Computed values

La4Cu2In5 [P2/m, No. 10] by r2SCAN -> colour CIELAB (L*) 80, colour CIELAB (a*) 0.00, colour CIELAB (b*) 7, colour CIELAB (C*) 7
Zr6GaSn2 [P-62m, No. 189] by r2SCAN -> colour CIELAB (L*) 72, colour CIELAB (a*) 13, colour CIELAB (b*) 0.00, colour CIELAB (C*) 13
ScZrNiSi2 [C2/m] by r2SCAN -> colour CIELAB (L*) 75, colour CIELAB (a*) -1, colour CIELAB (b*) 5, colour CIELAB (C*) 6
Rh2FeSn [Fm-3m, No. 225] by r2SCAN -> colour CIELAB (L*) 77, colour CIELAB (a*) 2, colour CIELAB (b*) 0.00, colour CIELAB (C*) 2
Ca3Ag3Sb2As [P-62m, No. 189] by r2SCAN -> colour CIELAB (L*) 73, colour CIELAB (a*) -5, colour CIELAB (b*) -3, colour CIELAB (C*) 6
SrSnGe [P63/mmc] by r2SCAN -> colour CIELAB (L*) 74, colour CIELAB (a*) 2, colour CIELAB (b*) -3, colour CIELAB (C*) 4
ScNbSnC [P-6m2, No. 187] by r2SCAN -> colour CIELAB (L*) 77, colour CIELAB (a*) -2, colour CIELAB (b*) 7, colour CIELAB (C*) 7
Pt2Ga3 [P-3m1, No. 164] by r2SCAN -> colour CIELAB (L*) 76, colour CIELAB (a*) -4, colour CIELAB (b*) -1, colour CIELAB (C*) 4
ThRu3C [Pm-3m, No. 221] by r2SCAN -> colour CIELAB (L*) 72, colour CIELAB (a*) 2, colour CIELAB (b*) -1, colour CIELAB (C*) 3
Li4NiCuGa2 [P-4m2, No. 115] by r2SCAN -> colour CIELAB (L*) 86, colour CIELAB (a*) 0.00, colour CIELAB (b*) 3, colour CIELAB (C*) 3
MgIn2Bi [P4/mmm, No. 123] by r2SCAN+rVV10 -> colour CIELAB (L*) 88, colour CIELAB (a*) 3, colour CIELAB (b*) -4, colour CIELAB (C*) 4
Y2Ir3PtGe4 [P-4m2, No. 115] by r2SCAN -> colour CIELAB (L*) 74, colour CIELAB (a*) 4, colour CIELAB (b*) 7, colour CIELAB (C*) 8
Sc2NiAl4Si2 [I4/mmm, No. 139] by r2SCAN -> colour CIELAB (L*) 75, colour CIELAB (a*) 1, colour CIELAB (b*) -2, colour CIELAB (C*) 2
La8Al2Sn [Immm, No. 71] by r2SCAN -> colour CIELAB (L*) 83, colour CIELAB (a*) 1, colour CIELAB (b*) 2, colour CIELAB (C*) 2
SbAs2P [R3m] by r2SCAN+rVV10 -> colour CIELAB (L*) 81, colour CIELAB (a*) 1, colour CIELAB (b*) -2, colour CIELAB (C*) 2
BaRu2Ge2B [P4/mmm] by r2SCAN -> colour CIELAB (L*) 71, colour CIELAB (a*) 3, colour CIELAB (b*) 10, colour CIELAB (C*) 10